We ran r²SCAN on Ca4Ag3Al in Pmm2 and found that its 4d-projected electron count per Ag site in the occupied bands is 9.9, its Ag 4d-band center vs. EF (occupied states) is -5.14 eV, its 3p-projected electron count per Al site in the occupied bands is 3.1 and its Al 3p-band center vs. EF (occupied states) is -1.50 eV.
When TaNb6Ge in R-3m is calculated with r²SCAN, the 4p-projected electron count per Ge site in the occupied bands is 2.9 and the Ge 4p-band center vs. EF (occupied states) is -3.41 eV.
We ran r²SCAN+U on BaTiF5 in C2/c and found that its 5p-projected electron count per Ba site in the occupied bands is 5.9, its occupied Ba 5p band center relative to the valence band maximum is -12.30 eV, its 3d-projected electron count per Ti site in the occupied bands is 1.9, its occupied Ti 3d band center relative to the valence band maximum is -3.33 eV, its 2p-projected electron count per F site in the occupied bands is 5.6 and its occupied F 2p band center relative to the valence band maximum is -5.30 eV.
We ran r²SCAN on La4YIn in P21/m and found that its 5d-projected electron count per La site in the occupied bands is 2.3, its La 5d-band center vs. EF (occupied states) is -1.05 eV, its 4f-projected electron count per La site in the occupied bands is 0.1, its La 4f-band center vs. EF (occupied states) is -0.67 eV, its 4d-projected electron count per Y site in the occupied bands is 1.8 and its Y 4d-band center vs. EF (occupied states) is -0.99 eV.
When MnFe(PO4)2 in Pmn21 is calculated with r²SCAN+U, the 2p-projected electron count per O site in the occupied bands is 5.0 and the occupied O 2p band center relative to the valence band maximum is -3.45 eV.
We ran r²SCAN on BaCuO2Br in Cmcm and found that its 4p-projected electron count per Br site in the occupied bands is 5.8 and its occupied Br 4p band center relative to the valence band maximum is -1.35 eV.
When Zn2SnSiAs4 in I-4 is calculated with r²SCAN, the 3d-projected electron count per Zn site in the occupied bands is 10, the occupied Zn 3d band center relative to the valence band maximum is -6.94 eV, the 5s-projected electron count per Sn site in the occupied bands is 1.3, the occupied Sn 5s band center relative to the valence band maximum is -8.03 eV, the 5p-projected electron count per Sn site in the occupied bands is 2.2 and the 3p-projected electron count per Si site in the occupied bands is 2.4.
When Y6P2NS3 in C2/m is calculated with r²SCAN, the 3p-projected electron count per S site in the occupied bands is 4.7 and the S 3p-band center vs. EF (occupied states) is -5.00 eV.